{"compound": "tetragonal Ni₈Ge", "space_group": "I4/mmm, #139", "system": "neutral v_Ni defect (next to 2 Ge and 10 Ni), 27-atom host supercell", "method": "BEEF-vdW", "remark": "doubtful: the average over energy may be far from the value at the Fermi level itself, and can even change the other way", "spin polarisation near the Fermi level [%]": -35.07}
{"compound": "trigonal Mo₂SSe₂Te", "space_group": "P3m1, #156", "method": "rev-vdW-DF2", "calculated widest gap near the Fermi level [eV]": 0.578, "calculated gap between filled and empty levels [eV]": 0.578}
{"compound": "tetragonal UCu₂Si₂", "space_group": "I4/mmm, #139", "system": "(100)-oriented surface, t_film = 3.9 Å", "method": "PBEsol+SOC", "remark": "doubtful: differences from other cells or methods may come from unequal k-meshes, smearings or other settings", "surface energy [J/m2]": 1.99}
{"compound": "B2 MnPd", "system": "Na_Pd defect, 1-in-16 replacement", "method": "r2SCAN+rVV10", "remark": "doubtful: the result may have an error that comes from the set-up or the analysis", "largest spin moment on one atom [μB]": 4.266}
{"compound": "tetragonal CdSn₄Te₅", "space_group": "I4/m, #87", "method": "PBEsol", "volume [Å³/atom]": 30.2}
{"compound": "monoclinic Y₅HfN₆", "space_group": "C2/m, #12", "system": "(010)-oriented surface, t_film = 5.1 Å", "method": "r2SCAN", "density of states within about 0.2 eV of the Fermi level [states/eV per atom]": 0.240}
{"compound": "SrNi5P2", "space_group": "Immm", "method": "PET-OMat-S (machine-learned potential)", "remark": "without LO-TO splitting", "top optical phonon [cm-1]": 394}
{"compound": "cubic Ra₂IrNiO₆", "space_group": "Fm3̄m, #225", "method": "r2SCAN+rVV10", "largest spin moment on one atom [μB]": 1.755}
{"compound": "tetragonal MoNi₉Ga₂", "space_group": "P4/mmm, #123", "system": "neutral Mo_Ga defect, 48-atom supercell, referenced to the pure elements", "method": "r2SCAN+rVV10", "defect formation energy [eV]": 1.58}
{"compound": "tetragonal CaCuO₂", "space_group": "P4/mmm, #123", "system": "Sc_Cu defect, 1-in-8 replacement", "method": "SOGGA", "remark": "doubtful: it includes the strain energy of another functional's geometry", "substitution energy [eV]": -4.99}
{"compound": "monoclinic IrSn₄", "space_group": "C2/m, #12", "method": "r2SCAN+SOC", "density of states within about 0.4 eV of the Fermi level [states/eV per atom]": 0.330}
{"compound": "stannite Cu2ZnSiTe4", "space_group": "I-42m", "system": "Ge substituting for Cu, 1 in 10", "method": "SG4", "remark": "doubtful: it includes the strain energy of another functional's geometry", "substitution energy [eV]": 1.72}